Simulation summary

According to r2SCAN+rVV10, a C atom (bonded to 3 H and N; C-N 1.45 Å; one of 4 alike) of intact adsorbed Hf(NMe2)4 on (0001) face of wurtzite-structure ZnO after hydroxylation, carrying 5.6 OH bridges per nm² (adsorbed at an areal density of 0.92/nm²) (remark: the slab has an unscreened polarization field; a bond of the surface opens) has a C-H bond length (min) of 1.09 Å, a largest bond length d(C–H) of 1.10 Å and a perpendicular height above the outermost heavy atom of the adsorbate-free substrate of 4.4 Å.